Calculations on two-layer CrCl3 with r2SCAN+rVV10 yield a work of separation W_sep of 0.197 J/m^2, an interlayer sliding stiffness of 10.6 GPa/nm and an interlayer distance between facing atomic planes of 3.102 Å.